Computed values

Sc at the Σ9 (221)[1-10] symmetric tilt grain boundary in bcc Mo, substituting for Mo, 3.36 solute atoms per nm² | DFT (r2SCAN) | shortest Sc-Mo distance 2.79 Å | Bader charge of the Sc solute 1.47 e | expansion normal to the boundary, relative to the clean one 0.09 Å